{"compound": "Ge1 N4 Si1 Zr1", "space_group": "I212121, No. 24", "system": "Li_i⁰, 28-atom cell, μi = μi(pure element)", "method": "DFT (r2SCAN)", "E_f [eV]": 2.04}
{"compound": "titanium trialuminide (TiAl3)", "space_group": "I4/mmm, No. 139", "method": "revTPSS", "electronic density of states near the Fermi level (within about 0.4 eV) [states/eV per atom]": 0.382}
{"compound": "Ba2 Se3", "space_group": "Cmc21, No. 36", "system": "(010) slab, 4.4 Å thick layer", "method": "HSE12", "CBM depth below vacuum [eV]": 2.33}
{"compound": "Cd1 P1 Sb1", "space_group": "C2, No. 5", "system": "Te_Sb, 1/8 substitution", "method": "hybrid DFT (HSE06)", "calculated widest band gap in the vicinity of the Fermi level [eV]": 0.629, "calculated energy gap between occupied and unoccupied states [eV]": 0.000}
{"compound": "Rh3 Ru1", "system": "film with its surfaces parallel to the (100) planes, thickness t ≈ 8 Å", "method": "DFT-PBEsol", "calculated VBM–CBM gap [eV]": 0.00}
{"compound": "Hf4 Se10 Ta1", "space_group": "P-3m1, No. 164", "system": "Hf_Se⁰ (site 3 of 5), 45-site supercell", "method": "r2SCAN+D3(BJ)-ATM", "electronic density of states near the Fermi level (within about 0.4 eV) [states/eV per atom]": 0.377}
{"compound": "Ag1 Fe1 Zr4", "system": "film with its surfaces parallel to the (110) planes, ~9 Å thick, outermost Zr replaced by Ta", "method": "vdW-DF-cx", "workfunction [eV]": 3.29}
{"compound": "Ba3 La1 O9 Sn2", "space_group": "P-3m1, No. 164", "method": "DFT (r2SCAN)", "electronic density of states near the Fermi level (within about 0.4 eV) [states/eV per atom]": 0.692}
{"compound": "Zr2TiNbN4", "space_group": "P4mm", "method": "DFT (r2SCAN)", "electronic density of states near the Fermi level (within about 0.2 eV) [states/eV per atom]": 0.355}
{"compound": "plutonium oxyfluoride (PuOF)", "space_group": "P4/nmm, No. 129", "system": "(100) slab, 5.9 Å thick layer", "method": "hybrid DFT (HSE06)", "remark": "doubtful", "calculated VBM–CBM gap [eV]": 1.82}
{"compound": "Al3 Ga1 Mg2 O8", "space_group": "R3m, No. 160", "system": "Mg_Al⁰, 56-site supercell", "method": "DFT (r2SCAN)", "average outward relaxation of the first-neighbor shell around the defect [Å]": 0.118, "largest atomic shift in the host crystal [Å]": 0.139}
{"compound": "Rh1 Ru1 Ti1 Zn1", "space_group": "P4mm, No. 99", "method": "DFT-PBEsol", "frequency of the lowest Γ-point optical mode (negative values denote imaginary frequencies) [cm^-1]": 142.5}
{"compound": "B2 C1 S1", "space_group": "I-42d, No. 122", "system": "(110) slab, 7.3 Å thick layer", "method": "DFT (LDA)", "ionization potential [eV]": 5.27}
{"compound": "ZrB2", "system": "(10-11) film, about 13 Å thick, with Ti for the outermost Zr", "method": "hybrid DFT (HSE06)", "workfunction [eV]": 4.71}
{"compound": "dibarium trisilicate (Ba2Si3O8)", "space_group": "P21/c, No. 14", "system": "(100) slab, 12.4 Å thick layer", "method": "DFT (r2SCAN)", "CBM depth below vacuum [eV]": 0.98}
{"compound": "Cd3 Te8 Zn5", "space_group": "R3m, No. 160", "system": "Cd_Zn⁰ (site 5 of 5), 48-atom cell, μi = μi(pure element)", "method": "DFT-PBEsol", "E_f [eV]": 0.01}
{"compound": "Ca3Pt2Rh2Ge4", "space_group": "Immm", "system": "neutral Pt-on-Rh antisite, 33-atom cell, from the pure elements", "method": "PET-OMat-S (machine-learned potential)", "E_f [eV]": 0.03}
{"compound": "Hf6GeAs2", "space_group": "P31m", "system": "neutral As vacancy, 27-atom cell, from the pure elements", "method": "DFT (r2SCAN)", "E_f [eV]": 4.36}
{"compound": "MgHfPt14", "space_group": "P4/mmm", "system": "neutral Pt vacancy (site 1 of 5), 32-atom cell", "method": "DFT (r2SCAN)", "electronic density of states near the Fermi level (within about 0.4 eV) [states/eV per atom]": 0.998}
{"compound": "PdPt3Au2Zn2", "space_group": "I4mm", "method": "SG4", "electronic density of states near the Fermi level (within about 0.4 eV) [states/eV per atom]": 0.421}
{"compound": "La1 O4 Sc2", "space_group": "I41/amd, No. 141", "system": "In_Sc, 1/8 substitution", "method": "DFT-PBEsol", "ΔE_sub [eV]": 2.40}
{"compound": "Co2 Fe1 Mn2 Ni7", "space_group": "P4mm, No. 99", "system": "Re_Mn (next to 12 Ni), 1/8 substitution", "method": "DFT (r2SCAN)", "ΔE_sub [eV]": 1.09}
{"compound": "Bi1 Ir1 P1", "space_group": "P21/c, No. 14", "method": "hybrid DFT (HSE06)", "calculated lowest direct band-gap energy E_dir [eV]": 0.622}
{"compound": "strontium selenite (SrSeO3)", "space_group": "Pnma, No. 62", "method": "r2SCAN+D3(BJ)-ATM", "calculated lowest direct band-gap energy E_dir [eV]": 4.487}
{"compound": "Ga4 Se1 Si2 Te1", "space_group": "I-4, No. 82", "method": "PET-OMAD-S (machine-learned potential)", "vt (polycrystal) [km/s]": 2.508, "θD from the mean sound velocity [K]": 288.0}
{"compound": "Ca2 La1 Zn3", "space_group": "P4/mmm, No. 123", "method": "HSE12s", "electronic density of states near the Fermi level (within about 0.2 eV) [states/eV per atom]": 0.686}
{"compound": "Co5 Pt1 Rh2 Ru2", "space_group": "C2/m, No. 12", "method": "MACE-MPA-0 (machine-learned potential)", "θD from the mean sound velocity [K]": 464.5}
{"compound": "Mg3 S1 Se2", "space_group": "Immm, No. 71", "system": "(100) slab, 3.8 Å thick layer", "method": "hybrid DFT (HSE06)", "ionization potential [eV]": 6.15}
{"compound": "Ba2HgAs2", "space_group": "Cmc21", "method": "DFT (r2SCAN)", "hole effective mass (harmonic mean over directions) [m_e]": 0.246}
{"compound": "Nb1 Pd2 Zr3", "space_group": "P4/mmm, No. 123", "system": "(110) slab, 9.5 Å thick layer", "method": "DFT (r2SCAN)", "surface energy γ [J/m2]": 1.71}
{"compound": "Pd4Ge", "space_group": "Cmmm", "system": "neutral Pd vacancy (next to 2 Ge and 9 Pd), 30-atom cell", "method": "DFT-PBEsol", "electronic density of states near the Fermi level (within about 0.4 eV) [states/eV per atom]": 0.493}
{"compound": "Hf2 Nb2 Zn1", "space_group": "I4/mmm, No. 139", "method": "DFT (r2SCAN)", "formation energy from the elements [eV per atom]": -0.12}